When Ca2ThP2Br2 (#166) is calculated with r2SCAN+rVV10, without spin-orbit coupling, the me* is 0.74 m_0.